[r2SCAN with HSE06 band edges] orthorhombic Ta3N5, Pm dopant on a Ta site, Wyckoff site 4c, atomic coordinates 0, 0.2, 0.25: unpaired electrons outside 4f shells (charge +2) = 0.00, unpaired electrons outside 4f shells (charge +1) = 1, unpaired electrons outside 4f shells (charge 0) = 0.00, unpaired electrons outside 4f shells (charge -2) = 0.00
[DFT-r2SCAN] mullite-type PbAlO4B, (100) surface plane, terminated by O (out of 3 O), with B, 2 O (out of 3 O) and O beneath: filled surface states above valence top = 0.53 eV, tensile surface stress averaged over directions = -1.1 N/m
[r2SCAN+rVV10] monoclinic KC6HO4Cl2·2H2O in P21/c, (011) surface plane, terminated by H (out of CHO), with O (out of CHO), H2Cl (out of C2H2OCl), H, half a layer of O, C2O (out of C2H2OCl), HO, CH (out of CHO), C, 2 O, HO, C2HCl, CO (out of CHO) and KO beneath: surface energy = 0.29 J/m2
[r2SCAN with HSE06 band edges] LiNbO3-type TiMgO3 in R3c, antisite Ti on the Mg sublattice: zero phonon line (hole capture at charge +1) = 3.84 eV, relaxation energy (hole capture at charge +1) = 0.65 eV, mean phonon energy (hole capture at charge +1) = 81 meV, lower bound on the Huang Rhys factor (hole capture at charge +1) = 8.0, classical barrier to nonradiative capture (hole capture at charge +1) = 3.89 eV, emission peak if radiative (hole capture at charge +1) = 3.19 eV
[DFT-r2SCAN] tetragonal CoZr4P in P4/mcc, (100) surface plane, terminated by half a layer of P, with Zr beneath: outer atoms move out from slab middle (P) = -0.31 Å
[r2SCAN with HSE06 band edges] tetragonal ZnCs3H5 in I4/mcm, Mg dopant on a Zn site, assuming phase equilibrium with the bulk decomposition products: formation energy with Fermi level in mid gap = 0.03 eV
[DFT-r2SCAN] GdNb0.25Ta0.75O4 in C2/c, random solid solution: mixing energy = 0.3 meV/atom, interaction parameter = 0.008 eV per shared site, net spin moment = 0.00 μB/atom, density = 8.32 g/cm³, volume above Vegard's law = 0.0 %
[DFT-r2SCAN] normal spinel In2MgS4, (100) surface plane, terminated by half a layer of Mg, with In2S4 beneath, from the bulk band edges: ionization potential = 6.61 eV
[r2SCAN with HSE06 band edges] monoclinic AgSnO5P in C2/c, interstitial H, assuming phase equilibrium with the bulk decomposition products (remark: further charges may be stable): formation energy with Fermi level at valence band top (charge +1) = -0.52 eV, formation energy with Fermi level at valence band top (charge -1) = 5.44 eV
[r2SCAN with HSE06 band edges] tetragonal ZnAg2SiSe4 in I-4, antisite Zn on the Ag sublattice, Wyckoff position 2a at (0, 0, 0), chemical potentials most favourable to the defect: formation energy with Fermi level at valence band top (charge +1) = -0.49 eV, formation energy with Fermi level at valence band top (charge 0) = 1.46 eV, formation energy with Fermi level at valence band top (charge -1) = 4.10 eV
[DFT-HSE06] triclinic Cs(C2HO4)(C2H2O4)·2H2O in P-1, (10-1) surface plane, terminated by half a layer of H, with O, half a layer of H and Cs beneath, from the bulk band edges: electron affinity = 1.72 eV
[r2SCAN+rVV10] triclinic Bi4P6Se18 in P-1, (-111) surface plane, terminated by 6 Se, with Se beneath, from the bulk band edges: ionization potential = 5.92 eV
[DFT-r2SCAN] SrF2, neutral missing F atom, fluorite-type, neutral charge state, unpaired electrons: 1 (remark: not checked against measurements): formation energy (against half a free F2 molecule) = 6.93 eV
[r2SCAN with HSE06 band edges] cubic inverse perovskite Ca3GeO, interstitial H, at the chemical potential limit most favorable to the defect: formation energy with Fermi level at valence band top (charge +1) = 1.04 eV, formation energy with Fermi level at valence band top (charge 0) = 1.50 eV, formation energy with Fermi level at valence band top (charge -1) = 1.74 eV
[DD-RSH-CAM] Ba2Ca(BO3)2 in C2/m, Li on Ca's site (remark: further charges may be stable): transition level above valence band (0/-1) = 2.20 eV, transition level below conduction band (0/-1) = 5.62 eV
[DFT-r2SCAN] triclinic SbO5S in P-1, (010) surface plane, O-terminated, with S and O beneath, from the bulk band edges: electron affinity = 5.70 eV